| formula | space group | theory | energy of formation [eV per atom] |
|---|---|---|---|
| LiSi2N3 | Cc | r²SCAN | -1.3 |
| Mg8WO4(SO4)7 | Cmm2 | r²SCAN0 | -2.2 |
| Lu2Si2O7 | P41212 | r²SCAN | -3.5 |
| NaSr2NiCl3 | P4/mmm | r²SCAN+rVV10 | -1.5 |
| Mg31SnTe24S8 | Cmm2 | HSEsol | -1.1 |
| PdCu3As | P4/nmm | r²SCAN | -0.1 |
| Zn2ReAs3O13 | P-3 | r²SCAN+rVV10 | -1.5 |
| Rb2Sn2O3 | I213 | r²SCAN | -1.6 |
| hexagonal Y3Ge5 | P-62c | r²SCAN | -0.8 |
| Pb5O8 | R-3m | HSE | -0.8 |
| Zn2Ge3Ta2O13 | P-1 | r²SCAN | -2.2 |
| MgAl10O16 | R3m | r²SCAN | -3.3 |